DFT results

compound  case  functional  remark  reaction threshold energy from thermochemistry at 0 K [eV]
the gas-phase ion-pair formation e⁻ + Li(OAc) → Li⁺ + OAc⁻ + e⁻  -  B2GP-PLYP-D3(BJ)//ωB97X-D3(BJ)  not checked against measurements  7.43
gas-phase dissociative electron attachment e⁻ + tBuCOOH → (CH3)3CCO2 + H⁻  parent molecule: pivalic acid  CCSD(T)//ωB97X-D3(BJ)  not checked against measurements  3.92
gas-phase dissociative ionization e⁻ + ZrCpH2 → ZrH2 + Cp⁺ + 2 e⁻  -  B2GP-PLYP-D3(BJ)//ωB97X-D3(BJ)  not checked against measurements  13.04
the gas-phase ion-pair formation e⁻ + SeOBr → SeO⁺ + Br⁻ + e⁻  -  PBE0-D3(BJ)//ωB97X-D3(BJ)  not checked against measurements  8.79
gas-phase dissociative electron attachment e⁻ + InMeF → InMe⁻ + F  -  CCSD(T)//ωB97X-D3(BJ)  not checked against measurements  3.46
dissociative (e,2e) reaction of gas-phase FeI leading to I⁺ and atomic Fe  -  B2GP-PLYP-D3(BJ)//ωB97X-D3(BJ)  not checked against measurements; includes a large, rough spin-orbit shift; a ground state's spin is unsure  12.38
gas-phase dissociative electron attachment e⁻ + SnMe3(dmae) → SnMe3⁻ + dmae  dmae: 2-dimethylaminoethoxo  B2GP-PLYP-D3(BJ)//ωB97X-D3(BJ)  not checked against measurements  2.17
gas-phase dissociative ionization e⁻ + SiH3(NHMe) → SiH3 + NHMe⁺ (rearranged) + 2 e⁻  -  CCSD(T)//ωB97X-D3(BJ)  not checked against measurements  10.03
gas-phase dissociative electron attachment e⁻ + TeH(tBu) → TeH⁻ + tBu  -  ωB97M-V//ωB97X-D3(BJ)  not checked against measurements  -0.02
electron-induced cleavage of a free Nb(SiH3)Cl4 molecule into neutral NbCl4, the SiH3⁺ fragment ion and 2 outgoing electrons  -  B2GP-PLYP-D3(BJ)//ωB97X-D3(BJ)  not checked against measurements  9.57
the gas-phase dissociative ionization e⁻ + SH(OiPr) → SH⁺ + OiPr + 2 e⁻  -  PBE0-D3(BJ)//ωB97X-D3(BJ)  not checked against measurements  12.84
the gas-phase dissociative ionization e⁻ + ZnMe2(py) → ZnMe(py) + CH3⁺ + 2 e⁻  py: pyridine  r²SCAN-D4//ωB97X-D3(BJ)  not checked against measurements  12.85